crystal  symmetry  theory  result
CsNaAsCl6  P312, No. 149  r²SCAN+rVV10  electron density-of-states effective mass 15 m_e; NC (300 K) 1.4e+21 cm⁻³; energy separation to the next conduction band of the same spin 3.63 eV; density-of-states mass md* for holes 21 m_e; valence band effective density of states Nv at 300 K 2.4e+21 cm⁻³; separation of the two highest valence bands in the VBM spin channel 1.06 eV
CdBeSe2  I-42d, No. 122  r2SCAN meta-GGA  electron density-of-states effective mass 0.19 m_e; NC (300 K) 2.1e+18 cm⁻³; spacing of the two lowest CBs 0.71 eV; mh 0.71 m_e; density-of-states mass md* for holes 0.84 m_e; valence band effective density of states Nv at 300 K 1.9e+19 cm⁻³
Li5CuSe3  C2/c, No. 15  r2SCAN meta-GGA  electron density-of-states effective mass 0.27 m_e; NC (300 K) 3.6e+18 cm⁻³; spacing of the two lowest CBs 0.29 eV; mh 1.1 m_e; density-of-states mass md* for holes 2.0 m_e; valence band effective density of states Nv at 300 K 7.1e+19 cm⁻³
Cs2RbScF6  I4/m, No. 87  r2SCAN meta-GGA  electron density-of-states effective mass 0.48 m_e; NC (300 K) 8.3e+18 cm⁻³; spacing of the two lowest CBs 0.21 eV; mh 29 m_e; density-of-states mass md* for holes 28 m_e; valence band effective density of states Nv at 300 K 3.7e+21 cm⁻³
Rb5Se3  I4/m, No. 87  r²SCAN+rVV10  electron density-of-states effective mass 4.3 m_e; NC (300 K) 2.2e+20 cm⁻³; spacing of the two lowest CBs 2.95 eV; mh 6.9 m_e; density-of-states mass md* for holes 6.1 m_e; valence band effective density of states Nv at 300 K 3.8e+20 cm⁻³
BaSrHgSb2  Cmc21, No. 36  r²SCAN+rVV10  electron density-of-states effective mass 0.14 m_e; NC (300 K) 1.4e+18 cm⁻³; spacing of the two lowest CBs 0.50 eV; mh 0.30 m_e; density-of-states mass md* for holes 0.34 m_e; valence band effective density of states Nv at 300 K 5e+18 cm⁻³
PrGdCu2O2S2  P4mm, No. 99  r2SCAN meta-GGA  electron density-of-states effective mass 0.41 m_e; NC (300 K) 6.5e+18 cm⁻³; energy separation to the next conduction band of the same spin 0.32 eV; mh 1.3 m_e; density-of-states mass md* for holes 2.8 m_e; valence band effective density of states Nv at 300 K 1.2e+20 cm⁻³
Li2BaCoO4  I-42m  r²SCAN+U  electron density-of-states effective mass 2.5 m_e; NC (300 K) 1e+20 cm⁻³; energy separation to the next conduction band of the same spin 0.03 eV; energy offset to the CBM of the other spin channel 3.03 eV; mh 3.0 m_e; density-of-states mass md* for holes 5.5 m_e
BiIn2RuO8  Cmmm, No. 65  r2SCAN meta-GGA  electron density-of-states effective mass 7.7 m_e; NC (300 K) 5.4e+20 cm⁻³; energy separation to the next conduction band of the same spin 0.38 eV; mh 6.4 m_e; density-of-states mass md* for holes 8.8 m_e; valence band effective density of states Nv at 300 K 6.6e+20 cm⁻³
Cs2LaNdSe4  P2/m, No. 10  r²SCAN+rVV10  electron density-of-states effective mass 0.98 m_e; NC (300 K) 2.4e+19 cm⁻³; spacing of the two lowest CBs 0.02 eV; mh 0.97 m_e; density-of-states mass md* for holes 1.7 m_e; valence band effective density of states Nv at 300 K 5.8e+19 cm⁻³
Ca2ZrSe4  Pbam, No. 55  r²SCAN+rVV10  electron density-of-states effective mass 1.3 m_e; NC (300 K) 3.6e+19 cm⁻³; spacing of the two lowest CBs 0.00 eV; mh 0.81 m_e; density-of-states mass md* for holes 0.83 m_e; valence band effective density of states Nv at 300 K 1.9e+19 cm⁻³
Ni4O(PO4)2  P21/c, No. 14  r²SCAN+U  electron density-of-states effective mass 23 m_e; NC (300 K) 2.8e+21 cm⁻³; energy separation to the next conduction band of the same spin 0.00 eV; energy offset to the CBM of the other spin channel 0.37 eV; mh 7.2 m_e; density-of-states mass md* for holes 4.6 m_e
KLa2CuS4  Cmcm, No. 63  r²SCAN+rVV10  electron density-of-states effective mass 1.0 m_e; NC (300 K) 2.5e+19 cm⁻³; spacing of the two lowest CBs 0.00 eV; mh 2.2 m_e; density-of-states mass md* for holes 3.3 m_e; valence band effective density of states Nv at 300 K 1.5e+20 cm⁻³
ordered SrI0.5Cl1.5  Amm2, No. 38  r²SCAN+rVV10  electron density-of-states effective mass 0.44 m_e; NC (300 K) 7.4e+18 cm⁻³; spacing of the two lowest CBs 0.29 eV; mh 3.4 m_e; density-of-states mass md* for holes 3.4 m_e; valence band effective density of states Nv at 300 K 1.6e+20 cm⁻³
TlLuBeS3  Cmcm, No. 63  r2SCAN meta-GGA  electron density-of-states effective mass 4.0 m_e; NC (300 K) 2e+20 cm⁻³; spacing of the two lowest CBs 0.00 eV; mh 0.66 m_e; density-of-states mass md* for holes 0.64 m_e; valence band effective density of states Nv at 300 K 1.3e+19 cm⁻³
Cs2TlSb  Imm2, No. 44  r²SCAN+rVV10  electron density-of-states effective mass 2.0 m_e; NC (300 K) 6.9e+19 cm⁻³; spacing of the two lowest CBs 1.29 eV; mh 0.99 m_e; density-of-states mass md* for holes 2.0 m_e; valence band effective density of states Nv at 300 K 7.2e+19 cm⁻³
Na2PbHgCl6  R3  r²SCAN+rVV10  electron density-of-states effective mass 2.6 m_e; NC (300 K) 1e+20 cm⁻³; spacing of the two lowest CBs 1.98 eV; mh 1.9 m_e; density-of-states mass md* for holes 4.6 m_e; valence band effective density of states Nv at 300 K 2.4e+20 cm⁻³
In2ThCl6  P21/c  r²SCAN+rVV10  electron density-of-states effective mass 10 m_e; NC (300 K) 8.4e+20 cm⁻³; spacing of the two lowest CBs 0.00 eV; mh 2.7 m_e; density-of-states mass md* for holes 4.9 m_e; valence band effective density of states Nv at 300 K 2.7e+20 cm⁻³
C8H19AlCl2N2  P21  r²SCAN+rVV10  electron density-of-states effective mass 1.1 m_e; NC (300 K) 2.9e+19 cm⁻³; spacing of the two lowest CBs 0.55 eV; mh 13 m_e; density-of-states mass md* for holes 8.9 m_e; valence band effective density of states Nv at 300 K 6.7e+20 cm⁻³
Mg2IrH5  I4mm, No. 107  r2SCAN meta-GGA  electron density-of-states effective mass 0.95 m_e; NC (300 K) 2.3e+19 cm⁻³; spacing of the two lowest CBs 2.46 eV; mh 0.56 m_e; density-of-states mass md* for holes 0.57 m_e; valence band effective density of states Nv at 300 K 1.1e+19 cm⁻³
NaMnPuCl6  P-31c, No. 163  r²SCAN+U+rVV10  electron density-of-states effective mass 21 m_e; NC (300 K) 2.5e+21 cm⁻³; energy separation to the next conduction band of the same spin 0.09 eV; density-of-states mass md* for holes 25 m_e; valence band effective density of states Nv at 300 K 3.1e+21 cm⁻³; separation of the two highest valence bands in the VBM spin channel 0.06 eV
Li4PrEr3Te8  R-3m  r²SCAN+rVV10  electron density-of-states effective mass 0.90 m_e; NC (300 K) 2.2e+19 cm⁻³; spacing of the two lowest CBs 0.00 eV; mh 0.57 m_e; density-of-states mass md* for holes 1.6 m_e; valence band effective density of states Nv at 300 K 5e+19 cm⁻³
C3H7NO4  Pna21, No. 33  r²SCAN+rVV10  electron density-of-states effective mass 4.6 m_e; NC (300 K) 2.5e+20 cm⁻³; spacing of the two lowest CBs 0.00 eV; mh 16 m_e; density-of-states mass md* for holes 19 m_e; valence band effective density of states Nv at 300 K 2e+21 cm⁻³
Na3OsO4(OH)2  P21/m, No. 11  r2SCAN meta-GGA  electron density-of-states effective mass 11 m_e; NC (300 K) 9e+20 cm⁻³; energy separation to the next conduction band of the same spin 0.00 eV; mh 29 m_e; density-of-states mass md* for holes 18 m_e; valence band effective density of states Nv at 300 K 2e+21 cm⁻³